{"formula": "Mo at the Σ11 (113)[1-10] symmetric tilt grain boundary in fcc Cu", "case": "substituting for Cu, 4.72 solute atoms per nm²", "xc": "r2SCAN + Landauer transport", "remark": "this method missed its lab check on pure metals' clean boundaries; what a magnetic solute adds depends strongly on the functional; the functionals differ on the solute's moment; may not be converged", "specific resistance of one spin channel alone (spin up) [fΩ m²]": 2.41, "specific resistance of one spin channel alone (spin down) [fΩ m²]": 1.94}
{"formula": "clean W(110)", "case": "O atom (in C5MoO5; bonded to C, and to W of the surface; one of 2 alike) of reacted Mo(CO)6 (split into C5MoO5 (on W) and CO (on W)), surface concentration Γ = 0.88 nm⁻²", "xc": "r2SCAN ΔSCF on r2SCAN+rVV10 geometries", "remark": "not checked against measurements; other products may be lower", "core-level O 1s binding-energy shift (relative to O bonded to C in gaseous hexacarbonylmolybdenum, after adding the adsorbate-free surface's work function) [eV]": -4.28, "initial-state part of the O 1s shift (relative to O bonded to C in gaseous hexacarbonylmolybdenum, after adding the adsorbate-free surface's work function) [eV]": -1.15, "final-state (screening) part of the O 1s shift (relative to O bonded to C in gaseous hexacarbonylmolybdenum, after adding the adsorbate-free surface's work function) [eV]": -3.13}
{"formula": "m-HfO2", "case": "N–Si defect pair (N(O)–Si(Hf)), charge 0, spin 1/2, on the O site with 4 Hf at a mean 2.20 Å, about C1 symmetry, nucleus: O with 3 Hf at 2.03 to 2.11 Å, 2.62 Å from the atom with the most spin", "xc": "hybrid DFT (HSE06)", "remark": "this charge is never the stable one", "isotropic ¹⁷O hyperfine coupling a [MHz]": -3.18, "axial ¹⁷O hyperfine coupling b (A∥ = a + 2b) [MHz]": -1.94, "quadrupole coupling eQVzz/h of ¹⁷O [MHz]": -1.16, "field-gradient asymmetry η": 0.71, "net spin on the atom (in its Voronoi cell) [electrons]": 0.009, "net p spin on the atom (in its PAW sphere) [electrons]": 0.008}
{"formula": "anatase (TiO2)", "case": "Al substitutional on Ti (Al(Ti)), charge +1, spin 1, about Cs symmetry, nucleus: O with 3 Ti at 1.92 to 2.00 Å, 2.78 Å from the atom with the most spin, mean of 2 alike", "xc": "hybrid DFT (HSE06)", "remark": "a lower, rearranged state exists", "net p spin on the atom (in its PAW sphere) [electrons]": 0.027}